Simulation summary

* two-atom system of uncharged Ca and Rh in free space, lowest electronic state obtained, classical binary collision, repulsive part of the potential only, energy in the centre-of-mass frame: scalar-relativistic MP2 (remark: not checked against measurements; less sure, as one determinant describes the pair poorly; far from CCSD(T), as second order isn't enough) diffusion cross section at 100 eV 3.74 Å², diffusion cross section at 300 eV 2.39 Å², diffusion cross section at 1000 eV 1.33 Å², diffusion cross section at 3000 eV 0.665 Å²
* W(OH)Cl4* → WCl4* + OH* on Si-terminated tetragonal WSi2(112): r2SCAN+rVV10//rev-vdW-DF2 (remark: the same calculation in rev-vdW-DF2 missed its lab check; the surface itself rearranges; a reactant or product has no intact minimum) reaction barrier measured from the adsorbed reactant 0.48 eV
* dissociation of adsorbed SiH3Cl into adsorbed SiH3 and an adsorbed Cl atom on Si-terminated PtSi(011) (axes b < a < c): optB88-vdW//rev-vdW-DF2 (remark: not checked against measurements) reaction energy with each species adsorbed separately -1.31 eV
* (001)-(2×1) surface of Ge, clean away from the reaction site, reaction SiH2* → SiH* + H* (decomposition of an adsorbed fragment; the group's H moves to a surface Ge atom that is two bonds from its site) bridging the two atoms of one dimer (Ge and Sn), periodic surface cell, 2.56 nm²: transition-state theory on HSE06-D3(BJ)//r2SCAN+rVV10 (remark: r2SCAN+rVV10 missed its lab check on barriers; the surface rearranged as it relaxed) log10 kIS→TS (k in s⁻¹, IS = start of the path) at 300 °C 2.2, log10 kIS→TS (k in s⁻¹, IS = start of the path) at 400 °C 3.8, log10 kIS→TS (k in s⁻¹, IS = start of the path) at 500 °C 5.0
* a-InGaZnO (In:Ga:Zn = 4:1:1), nearest metal to an H on metal at an O vacancy holding two H (charge 0): HSE06 on r2SCAN geometries (remark: such values missed their lab check, which had only other elements; a learned potential made the glass; most sites include a lasting rearrangement of the glass) mean magnitude of the ¹¹⁵In quadrupolar coupling constant C_Q over 5 sites where that atom is In 204 MHz, ¹¹⁵In nuclear quadrupole coupling constant C_Q (absolute value, minimum over 5 indium sites) 78 MHz, largest absolute ¹¹⁵In quadrupole coupling constant C_Q among 5 sites where the atom is In 270 MHz, 1σ dispersion in the magnitude of C_Q (e²qQ/h) for ¹¹⁵In over 5 indium sites 74 MHz
* gas-phase electron-impact dissociative ionization e + NH2I → NH2⁺ + I + 2e: PBE0-D3(BJ)//ωB97X-D3(BJ) (remark: not checked against measurements) thermochemical onset at 0 K 12.90 eV
* amorphous In-Ga-Zn oxide (In:Ga:Zn = 2:1:2), Zn atom (bonded to 4 O; 2.29 Å from the defect) at an O vacancy (charge +2; the missing O was bonded to 1 Ga and 3 Zn; nearest metals Ga at 2.1 Å, Zn at 2.2 Å, Zn at 2.3 Å, Zn at 2.7 Å and Zn at 3.2 Å): LAK on r2SCAN geometries (remark: such values missed their lab check; a learned potential made the glass; includes a lasting rearrangement of the glass) ⁶⁷Zn quadrupolar coupling constant C_Q 16.1 MHz
* cubic Ag in No. 225, free-standing (110) slab, 0.73 nm thick,, 5-layer slab: r2SCAN meta-GGA relaxed interlayer distance between layers 1 and 2 from the top 1.332 Å, relaxed interlayer distance between layers 2 and 3 from the top 1.489 Å, relaxed interlayer distance between layers 3 and 4 from the top 1.489 Å
* a-InGaZnO4 cooled at a rate of 270 × 10¹² K/s, 13 O atoms (those within 4 Å of the defect) at an O vacancy holding one H (charge +1; as H on metal; the missing O was bonded to 2 In and 2 Ga; nearest metals Ga at 1.8 Å, In at 2.1 Å, Ga at 2.3 Å, In at 2.5 Å and In at 3.6 Å): r2SCAN meta-GGA (remark: not checked against measurements; a learned potential made the glass; without the cell's charged background, about 0.2 eV higher per unit of positive charge) initial-state ⟨EB(defect) − EB(no defect)⟩ for the O 1s level of the same atoms 0.26 eV
* clean W(110), pentakis(dimethylamido)tantalum adsorbed on a full inhibitor layer of aniline (bound by aniline → C6H6N* + ½ H2; 2.0 per nm²), 1.48 nm² supercell, gas pressure 10 Pa: transition-state theory on rev-vdW-DF2//r2SCAN+rVV10 (remark: not checked against measurements; with estimated vibrations) log10(equilibrium coverage) of the molecularly adsorbed species at 250 °C, as a fraction of sites and with reactions neglected -7.5
* gas-phase dissociative electron attachment e⁻ + SbH2(tBu) → SbH(tBu) + H⁻: ωB97M-V//ωB97X-D3(BJ) (remark: not checked against measurements) thermochemical onset at 0 K 2.04 eV
* Hf-substituted InGaZnO4 (R3m, 11.1% of the In sublattice, 1.4×10²¹ cm⁻³), ordered uncharged dopants of point symmetry m, crystal with separate gallium and zinc layers, r2SCAN-optimized lattice of the undoped material, spin-orbit effects ignored: r2SCAN meta-GGA (remark: not checked against measurements; another form is close in energy, and other methods may prefer it) ratio of free-electron concentration to dopant concentration 1
* two-atom system of uncharged Rb and Pt in free space, lowest state found, referenced to the free atoms: scalar-relativistic PBE0 (remark: not checked against measurements; lacks spin-orbit coupling, which matters here) pair potential V(r) at r = 1.1 Å 146.4 eV, pair potential V(r) at r = 1.2 Å 92.02 eV, pair potential V(r) at r = 1.3 Å 57.94 eV, pair potential V(r) at r = 1.4 Å 36.18 eV, pair potential V(r) at r = 1.5 Å 22.16 eV, pair potential V(r) at r = 1.6 Å 13.13 eV
* two-atom system of uncharged Ga and Ba in free space, lowest state found, referenced to the free atoms: scalar-relativistic LDA (remark: not checked against measurements) pair potential V(r) at r = 1.3 Å 56.34 eV, pair potential V(r) at r = 1.4 Å 38.50 eV, pair potential V(r) at r = 1.5 Å 26.30 eV, pair potential V(r) at r = 1.6 Å 17.92 eV, pair potential V(r) at r = 1.8 Å 8.143 eV, pair potential V(r) at r = 2 Å 3.399 eV
* a free-standing (-111) film of 5 cation layers cut from monoclinic (P21/c) HfO2, with 3 NH3 taken up on each face per 44 Å² cell: r2SCAN+rVV10 (remark: not checked against measurements; sensitive to the arrangement of H) magnitude of the vacuum potential step across the slab 0.01 eV, change in ionization potential relative to the bare film (from the bulk VBM, averaged over both surfaces) -2.81 eV
* gas-phase dissociative ionization e⁻ + GaMe2(NCO) → GaMe(NCO) + CH3⁺ + 2 e⁻: CCSD(T)//ωB97X-D3(BJ) (remark: not checked against measurements) thermochemical onset at 0 K 13.07 eV
* Hf0.5Zr0.5O2 + 6.25 at.% Cd (cation basis), orthorhombic Pbca, antipolar, with 3.12% of O sites empty to balance the dopant charge, fully relaxed, single Hf15Zr15Cd2O62 SQS: DFT-LDA (remark: not checked against measurements) shortest axis of the pseudocubic unit cell 4.961 Å, pseudocubic lattice parameter bpc, with apc ≤ bpc ≤ cpc 5.051 Å, longest edge of the pseudocubic cell 5.203 Å
* gaseous Mo(O)Me⁺, triplet, cation of: methyloxomolybdenum: ωB97M-V//ωB97X-D3(BJ) (remark: the singlet is spin-contaminated, so the true gap is probably about twice this) E(singlet) − E(triplet) 0.28 eV
* bare RuAl(110) surface, surface Ru atom (bonded to 6 Al and 4 Ru, and to Ge and Cl of the adsorbate; 0.2 Å above the adsorbate-free surface's top heavy atom) beside reacted GeCl4 (split into ClGe (on Ru) and 3 × Cl (on Al and Ru)), 1.00 nm⁻² coverage: RPBE ΔSCF on r2SCAN+rVV10 geometries (remark: its lab check passed, but had no case like this; its calibration, in a metal, may not carry over; other products may be lower) Ru 3d5/2 XPS peak position on a Fermi-referenced binding-energy scale calibrated with one measured line 279.00 eV
* thermal ALD of TaSi2 on Si-terminated TaSi2(10-12) from TaBr5, then SiH3Cl, doses: 10 Pa for 2 s then 100 Pa for 10 s, with 5 s purges: a mean-field microkinetic model on rev-vdW-DF2 (worse than guessing on published processes) (remark: this model missed its lab check; some by-products' volatility is assumed; saturation is unsure, as dense layers rebuild the surface; no growth of TaSi2; that may be false, as this functional puts deposition too far uphill) net per-cycle Si growth at 100 °C 0.00 atoms/nm², net per-cycle Ta growth at 100 °C 0.00 atoms/nm²
* gas-phase electron-impact dissociative ionization e + GeFI2 → GeI2⁺ + F + 2e: PBE0-D3(BJ)//ωB97X-D3(BJ) (remark: not checked against measurements) thermochemical onset at 0 K 12.26 eV
* bare TiN(100), reaction MoO2Cl2 → MoO2Cl* + Cl* at a full inhibitor layer of CF3COOH (bound by CF3COOH → C2O2F3* + ½ H2; 5.6 per nm²), 1.78 nm² cell, gas at 10 Pa: transition-state theory on r2SCAN+rVV10 (remark: not checked against measurements; a higher saddle may lie on the way; its electronic state is in doubt; the product can fall back, so it assumes a further step that takes 1 s; with estimated vibrations) log10(net TOF / s⁻¹) at 250 °C, without competing reactions -39.3, log10(net TOF / s⁻¹) at 400 °C, without competing reactions -33.7, log10(net TOF / s⁻¹) at 550 °C, without competing reactions -30.1
* lone Cs atom on a substrate-free pristine 1H-MoS2 single layer, at the highest point of the minimum-energy path through the sheet: r2SCAN+rVV10 ΔE_def(sheet) 9.98 eV
* dimerized Si(100)-(2×1) surface saturated with one H atom per dimer atom, reaction BuPO3H2 → O2P(OH)Bu* + H* (by O-H scission, opening one of the surface's Si-Si bonds; BuPO3H2 = butylphosphonic acid), 1.18 nm² supercell, gas pressure 10 Pa: transition-state theory on optB88-vdW//r2SCAN+rVV10 (remark: r2SCAN+rVV10 missed its lab check on sticking probabilities; a lower path may exist; with estimated vibrations) log10 k_fwd (k_fwd in s⁻¹, adsorbed reactant) at 250 °C 1.6
* amorphous indium gallium oxide with an atomic In:Ga ratio of 1:2, Ga atom (neighbours O at 1.80, 1.83, 1.87 and 1.92 Å; nearest metal Ga at 2.93 Å; 1.91 Å from the defect) at an O vacancy (charge +2; the missing O was bonded to 1 In and 2 Ga; nearest metals Ga at 1.7 Å, Ga at 1.9 Å, In at 2.2 Å, In at 3.2 Å and Ga at 3.5 Å): r2SCAN ΔSCF (remark: not checked against measurements; a learned potential made the glass; without the cell's charged background, about 0.2 eV higher per unit of positive charge) Ga 2p BE shift vs. mean Ga BE of the defect-free film 0.34 eV
* germanium-doped wurtzite GaN (12.5% of the cation sites) with 4.17% compensating cation vacancies, fully relaxed, single Ga40Ge6N48 SQS: r2SCAN+rVV10 mass density ρ 5.995 g cm⁻³, effective polar phonon frequency normal to the c axis 544 cm-1, effective polar phonon frequency along c 520 cm-1
* 2H-AlN, V_N, charge state +1, free-carrier scattering neglected, directionally averaged: r2SCAN + T-matrix and Boltzmann transport (remark: this method missed its lab check on dopants that give free carriers; the defect's scattering is probably a little low; a lower structure may have been missed; this charge state may not be the stable one) defect concentration at which κ_latt(300 K) is 10% below its defect-free value 7.7e+18 cm⁻³, defect concentration at which κ_latt(300 K) is 50% below its defect-free value 1.2e+20 cm⁻³
* Ti3AlC(001)/m-HfO2(001)/Ti3AlC(001) stack, Al atom (bonded to 1 O at 1.88 Å, 1 N at 2.00 Å and 3 Ti at 2.81 to 2.98 Å; bonded to the added N; in the electrode's outer plane) at interstitial N (0.4 Å outside the electrode's outer plane) in a stack: r2SCAN ΔSCF (remark: atoms' shifts narrowly missed their lab check; one small model of the interface; the stack's own moments are left out; the frozen core made Al's shifts 12% off in test molecules) Al 2p XPS chemical shift from the mean line of the electrode interior in the defect-free stack 1.26 eV
* the intermediate in the aqueous cleavage of the Si-Cl bond of SiCl(OH)2-Cl by water, 3 further explicit waters, in pure water, associative path; at this point: adduct: ωB97M-V/SMD//B3LYP-D4 WBI(Si–Cl_leaving) 0.78, charge of the central Si in Knizia's intrinsic atomic orbital scheme 1.63 e, partial charge on the leaving chlorine from intrinsic atomic orbital analysis -0.41 e
* Cl_O in orthorhombic Hf0.5Zr0.5O2 between TiN(111) electrodes with 5.6 extra O per nm², 1.5 Å from the terminating plane of the electrode at interface 1, local bonding 2 Hf + 3 Ti, density per area 6.3×10¹³ cm⁻²: DFT (PBEsol) (remark: one site in one model) Bader electrons gained by the electrode from the defect 0.44, qB(Cl), the net Bader charge -0.80 e
* O-deficient, Ba-doped monoclinic Hf0.5Zr0.5O2 (P21/c), 9.38% of cation sites holding Ba and 4.69% of O sites empty for charge neutrality, fully relaxed, single Zr15Hf14Ba3O61 SQS: HSE06 hybrid DFT average clamped static dielectric constant 19.7, smallest principal component of the clamped static dielectric tensor 16.9, intermediate principal value of the clamped static dielectric tensor 20.8, maximum principal value of the clamped static dielectric tensor (constant strain) 21.5
* shorted BaTiO3 FeCAP (P4mm phase, (001) orientation) with RuO2-terminated SrRuO3(001) on both sides, 13 cation planes thick, ending in BaO, cubic perovskite SrRuO3 strained to fit the film, abrupt single-domain model, planes counted from the interface that the polarization points away from: r2SCAN+rVV10 (remark: not checked against measurements) mean cation Bader charge q_Bader in cation plane 13 1.57 e